Simulation summary

When the (10-10) surface of hexagonal Mg3PdAl3Ge2 (P-62m) (17.5 Å film) is calculated with WC, the WF is 3.92 eV.
We ran vdW-DF2 on the (110) surface of Hf5NbRh4 (P4/mmm) (4.7 Å film) and found that its WF is 4.18 eV.
We ran mBEEF on a neutral La vacancy in La2CrIr3P4 (P-4m2) (30-atom cell, from the pure elements) (remark: not the ground state; doubtful: it includes the strain energy of another functional's geometry) and found that its defect formation enthalpy ΔHf is 5.07 eV.
We ran DFT-LDA on the (0001) surface of Fe2Co3 (R-3m) (12.1 Å film) (remark: doubtful) and found that its magnetocrystalline anisotropy energy per unit film area (positive for an easy axis) is 0.886 mJ/m².
When a neutral Rh vacancy (next to 1 Pd and 11 Rh) in Rh8Pd (I4/mmm) (27-atom cell) is calculated with r2SCAN meta-GGA, the DOS within ~0.4 eV of EF is 1.431 states/eV per atom.
When a Bi-for-Si substitution (Bi_Si) (site 2 of 2) in tetragonal ScSi2NbO8 (I-4) (1 in 4) is calculated with DFT (PBEsol) (remark: doubtful: the moment doesn't fit the electron count, so bands are partly filled on this k-mesh), the net magnetic moment of the simulation cell (spin only) is 0.532 μB and the largest single-site spin moment (m_max) is 0.070 μB.
We ran r2SCAN meta-GGA on a Mg-for-In substitution (Mg_In) (site 3 of 3) in triclinic ordered In0.375Ga0.625P0.25As0.75 (P1) (1 in 6) and found that its a is 4.026 Å, its lattice parameter b is 9.190 Å, its cell parameter along the c axis is 10.83 Å, its mean distance between the dopant and its 4 nearest neighbours is 2.542 Å and its relative change in volume per atom is -0.651 %.
We ran rMS-RPBEl on post-perovskite CaRuO3 and found that its index of refraction n for 193 nm light is 1.954 and its absorption index k at 193 nm is 1.409.
When a (001) film of ZnInGa (about 12 Å thick (on the ordered crystal's own axes), with Al for the outermost Ga) is calculated with r2SCAN meta-GGA (remark: doubtful), the WF is 3.83 eV.
We ran WC on Y6Zn3Si2Ge (C2/m) (remark: doubtful: it includes the strain energy of another functional's geometry) and found that its Y2ZnSi–Y2ZnGe mixing energy (P4/mmm endmembers as reference) is 0.276 meV atom⁻¹.
We ran r2SCAN meta-GGA on the (11-20) surface of rhombohedral ordered ScAs0.5Sb0.5 (R-3m) (5.9 Å film) and found that its DOS within ~0.2 eV of EF is 0.444 states/eV per atom.
We ran PBEsol+DMFT on a Cr-for-Ti substitution (Cr_Ti) in lithium niobate-type MgTiO3 (1 in 8) and found that its maximum PM-phase persistent d-shell moment is 1.960 μB and its largest instantaneous d-shell magnetic moment is 2.298 μB.
When a neutral missing Lu atom (V_Lu) (site 1 of 2) in rhombohedral YLu2ScO6 (R3) (30-atom cell) is calculated with DFT (PBEsol), the net magnetic moment of the simulation cell (spin only) is 3 μB and the largest single-site spin moment (m_max) is 0.620 μB.
When the (010) surface of Ag4Al5 (P-1) (8.5 Å film) is calculated with HSEsol (remark: doubtful: it includes the strain energy of another functional's geometry), the E_surf is 1.00 J m-2.
We ran DFT (PBEsol) on a Sc-for-Ni substitution (Sc_Ni) in fluorite-type NiSi2 (1 in 8) and found that its substitutional energy is 2.52 eV.
We ran r2SCAN meta-GGA on neutral antisite Ni on the P sublattice (Ni_P) in tetragonal CeNi2P2 (I4/mmm) (25-atom cell) and found that its average outward displacement of the defect's nearest neighbors is 0.064 Å and its largest host-atom relaxation distance is 0.077 Å.
When the (100) surface of tetragonal SrMgZnGe2 (I-4m2) (8.8 Å film) is calculated with r2SCAN meta-GGA, the WF is 3.29 eV.
When rhombohedral TiAlCu3 (R3m) is calculated with DFT (PBEsol) (remark: doubtful: the cell and its end members may not have kept one structure), the TiCu4–TiAl4 mixing energy (I4/m endmembers as reference) is -26.18 meV atom⁻¹.
When the (010) surface of monoclinic Hf2CoSn (P2_1/m) (7.2 Å film) is calculated with HSE06 hybrid DFT, the computed band gap is 0.00 eV.
When the (10-10) surface of hexagonal NbCrSi (P-62m) (22.8 Å film) is calculated with DFT (PBEsol), the E_surf is 3.12 J m-2.
When tetragonal Ba2CuZnO4 (P4/mmm) is calculated with HISS, the DOS within ~0.4 eV of EF is 0.075 states/eV per atom.
When tetragonal BaPbNb2O6 (P4/mmm) is calculated with r2SCAN meta-GGA, the DOS within ~0.4 eV of EF is 0.294 states/eV per atom.
We ran r2SCAN meta-GGA on monoclinic ordered Sr0.25Ca0.75ZrO3 (Pm) and found that its median optical transition energy E_med is 8.800 eV and its SrZrO3–CaZrO3 mixing energy (Pnma endmembers as reference) is 7.044 meV atom⁻¹.
We ran DFT-LDA on a neutral missing Y atom (V_Y) (site 2 of 3) in rhombohedral La3Y5S8 (R-3m) (32-atom cell, from the pure elements) (remark: doubtful: it includes the strain energy of another functional's geometry) and found that its defect formation enthalpy ΔHf is 1.80 eV.
We ran HISS on the (001) surface of orthorhombic ZrPdIn2 (Cmcm) (3.5 Å film) (remark: doubtful: it includes the strain energy of another functional's geometry) and found that its E_surf is 1.70 J m-2.
When tetragonal ordered Ta0.5Nb0.5W (P4/mmm) is calculated with HSE06 hybrid DFT (remark: doubtful: it includes the strain energy of another functional's geometry), the E_f is -0.07 eV/atom.
When a neutral missing La atom (V_La) in tetragonal La2Ni4AuSb3 (P-4m2) (30-atom cell) is calculated with r2SCAN meta-GGA, the DOS within ~0.4 eV of EF is 0.607 states/eV per atom.
When the (11-20) surface of hexagonal KLuO2 (P6_3/mmc) (8.4 Å film) is calculated with DFT (PBEsol), the computed band gap is 1.85 eV.
We ran r2SCAN meta-GGA on a Sb-for-Bi substitution (Sb_Bi) in cubic Au4In7Bi (P-43m) (1 in 4) and found that its substitutional energy is -0.09 eV.
We ran LAK on Y4Sb3Bi (Pm-3m) (remark: doubtful: it includes the strain energy of another functional's geometry) and found that its E_f is -1.12 eV/atom.
We ran DFT (PBEsol) on monoclinic ordered BaZn1.5Hg0.5AlGe (C2) and found that its DOS within ~0.4 eV of EF is 0.330 states/eV per atom and its BaZn2AlGe–BaHg2AlGe mixing energy (Imm2 endmembers as reference) is -13.55 meV atom⁻¹.
When rhombohedral YIn3Ir4O14 (R-3m) is calculated with HSE06 hybrid DFT (remark: doubtful), the mean atomic volume is 11.4 Å³ per atom.